1. KBCF6 [P2_1/c, no. 14]: r²SCAN dE_g/dP 242 meV/GPa, calculated dE_g/d ln V -4.41 eV, calculated dE_g^dir/d ln V -4.65 eV, B 18.2 GPa
2. KPrTe4 [P4/nbm]: r2SCAN+rVV10 (remark: 4f levels left out) dE_g/dP -20.4 meV/GPa, calculated dE_g/d ln V 0.55 eV, calculated dE_g^dir/d ln V 1.49 eV, B 27.0 GPa
3. Lu3IrO7 [P2_1/m, no. 11]: r²SCAN dE_g/dP -8.7 meV/GPa, calculated dE_g/d ln V 1.44 eV, calculated dE_g^dir/d ln V 1.35 eV, d ln μ/d ln V of the magnetic moment μ 0.22, B 165 GPa
4. EuCl3 [P2_1/m, no. 11]: r2SCAN+rVV10 dE_g/dP 11.1 meV/GPa, calculated dE_g/d ln V -0.41 eV, calculated dE_g^dir/d ln V -0.87 eV, d ln μ/d ln V of the magnetic moment μ 0.13, B 37.0 GPa
5. β-Li3TaO4 [C2/c, no. 15]: r²SCAN dE_g/dP -5.6 meV/GPa, calculated dE_g/d ln V 0.57 eV, calculated dE_g^dir/d ln V 0.59 eV, B 101 GPa
6. LaMn3Ga4O12 [Im-3, no. 204]: r2SCAN+U dE_g/dP 20.8 meV/GPa, calculated dE_g/d ln V -4.41 eV, calculated dE_g^dir/d ln V -4.37 eV, d ln μ/d ln V of the magnetic moment μ 0.28, B 212 GPa
7. BaAu2SnSe4 [C222_1, no. 20]: r2SCAN+rVV10 dE_g/dP -131 meV/GPa, calculated dE_g/d ln V 4.06 eV, calculated dE_g^dir/d ln V 3.21 eV, B 30.9 GPa
8. ZnGeF6 [R-3, no. 148]: r²SCAN dE_g/dP 46.3 meV/GPa, calculated dE_g/d ln V -1.46 eV, calculated dE_g^dir/d ln V -1.53 eV, B 31.5 GPa
9. Sr5As3H [P6_3/mcm, no. 193]: r2SCAN+rVV10 dE_g/dP -32.9 meV/GPa, calculated dE_g/d ln V 1.36 eV, calculated dE_g^dir/d ln V 1.20 eV, B 41.4 GPa
10. rock-salt MnTe [Fm-3m]: r2SCAN+rVV10 dE_g/dP -18.9 meV/GPa, calculated dE_g/d ln V 1.10 eV, d ln μ/d ln V of the magnetic moment μ 0.23, B 58.1 GPa; vs expt.: MnTe (P63/mmc): bulk modulus = 54 GPa
11. YOF [Pnma, no. 62]: r²SCAN dE_g/dP 30.7 meV/GPa, calculated dE_g/d ln V -3.95 eV, calculated dE_g^dir/d ln V -3.95 eV, B 129 GPa
12. Li7TaO6 [R3]: r²SCAN dE_g/dP 13.3 meV/GPa, calculated dE_g/d ln V -1.37 eV, calculated dE_g^dir/d ln V -2.28 eV, B 103 GPa